Simulation summary

compound  space group  system  theory  remark  result
LaF3(0001)  -  reaction La(NH2)* + F* + NH3(g) → La(NH2)2* + HF(g) at a top La atom (originally bonded to 9 F), 1.33 nm² cell  RPBE//r²SCAN+rVV10  not checked against measurements; a state may be metastable  reaction energy of the ligand's uptake 1.77 eV
wurtzite GaN  P63mc, no. 186  magnesium-on-gallium substitution next to a lithium-on-gallium substitution (Mg_Ga–Li_Ga), total magnetization (μB): 2 for q = -1, 1 for q = -2  HSE06  the pair isn't bound at some charges; such energies were too low in their lab check  vertical luminescence energy for conduction-band electron capture, initial defect charge -1 1.47 eV; vertical excitation energy from the VBM to the defect level, initial charge state -1 1.74 eV